Simulation summary

* nickel tin antimonide Ni3Sn2Sb2 (Cm, no. 8): MACE-MPA-0 (machine-learned potential) minimum optical phonon frequency ω_min at the Γ point (imaginary modes negative) 84.81 1/cm
* KNaCoO2 (Cccm): DFT (r2SCAN) magnetization M 0.00 μB/atom
* ordered Sn0.25Si0.75O2 (C2, no. 5): mBJ CBM effective mass 1.21 m_e
* ordered Hf0.75Zr0.25O2 (P-4m2, no. 115): GW (G0W0@PBE) calculated Eg (direct) 6.062 eV
* MgCdZn2Te4 (Cm): DFT-PBEsol reciprocal of the direction-averaged inverse hole effective mass 0.241 m_e
* ordered PbS0.4Te0.6 (I4/mmm, no. 139): DFT-PBEsol unit-cell edge length a 4.436 Å, unit-cell parameter c 31.03 Å, ρ_calc 8.067 g cm⁻³, average nearest-neighbor distance 2.998 Å
* Ti-Nb-Co compound TiNb3Co4 (P4/mmm, no. 123), +2% biaxial strain parallel to (001): MACE-MPA-0 (machine-learned potential) (remark: doubtful: it relaxed to a cell whose proportions differ from the given one's by over 8%) strain energy Es 10.77 meV atom⁻¹, half-trace of the in-plane stress tensor (compression negative) 6.308 GPa
* ordered AlP0.75As0.25 (Pmm2, no. 25): HSE06@PBE calculated bandgap energy 2.04 eV